Task: estimate the DFT-r2SCAN result for ScTa6Nb2 in P-3m1 (-2% uniaxial strain along [11-20]).
Answer: density of states within about 0.2 eV of the Fermi level 1.119 states/eV per atom, energy relative to the unstrained cell 2.635 meV/atom and uniaxial stress, positive in tension -2.274 GPa

Task: estimate the AM05 result for Fe2CoAl2Ga2 in Fmmm (-3% biaxial strain in the (001) plane).
Answer: density of states within about 0.2 eV of the Fermi level 0.467 states/eV per atom

Task: estimate the MS0 result for rock-salt indium(III) arsenide in Fm-3m, #225.
Answer: density of states within about 0.2 eV of the Fermi level 0.547 states/eV per atom and mean Fermi velocity 8.728 10⁵ m/s

Task: estimate the r2SCAN+rVV10 result for tetragonal Ge1 Ir2 P1 Y1 in I4mm, #107.
Answer: density of states within about 0.2 eV of the Fermi level 0.331 states/eV per atom

Q: What does DFT-PBEsol give for PdPtTi2 in Pm (on the lattice of NiPdTi2)?
A: The density of states within about 0.2 eV of the Fermi level is 0.939 states/eV per atom and the mean Fermi velocity is 3.156 10⁵ m/s.

Task: estimate the DFT-r2SCAN result for orthorhombic Ge1 Si1 Ti1 in Amm2, #38 (+1.5% equibiaxial strain in (010)).
Answer: density of states within about 0.2 eV of the Fermi level 0.252 states/eV per atom, energy relative to the unstrained cell 5.190 meV/atom and mean in-plane stress, positive in tension 3.643 GPa

Q: What does DFT-PBEsol give for Co2HfSi2 in I4/mmm (+3% uniaxial strain along [110], other dimensions held)?
A: The density of states within about 0.2 eV of the Fermi level is 0.587 states/eV per atom, the energy relative to the unstrained cell is 12.56 meV/atom and the uniaxial stress, positive in tension is 9.625 GPa.

Q: What does DFT-PBEsol give for hexagonal C2 Cr1 Mo3 N2 in P-6m2, #187?
A: The density of states within about 0.2 eV of the Fermi level is 0.364 states/eV per atom.